Simulation summary

Calculations on VCoSi [F-43m] with PBEsol (remark: without LO-TO splitting) yield an ω_max(Γ) of 374 cm⁻¹.